Formula & Case & Method & Remark & Adsorption energy (negative if bound) [eV] & Change in adsorption energy from the clean surface (positive if weaker) [eV] \\
\hline
atomic Cl adsorbed on Si-terminated C54-TiSi2(111) precovered with 7.3 Cl per nm² & 1.36 nm² cell & optB88-vdW//rev-vdW-DF2 & the same calculation in rev-vdW-DF2 missed its lab check on clean surfaces; the surface itself rearranges; an adsorbed state may be short-lived; the layer has a lower arrangement that the search missed; may include a further rebuilding of the surface & -3.17 & 0.08 \\
SiH$_3$N(CH$_3$)$_2$ adsorbed on the Si-terminated CoSi$_2$(111) surface precovered with 16.1 Si atoms/nm² & 1.12 nm² cell & RPBE//rev-vdW-DF2 & the same calculation in rev-vdW-DF2 missed its lab check on clean surfaces & 0.38 & 0.31 \\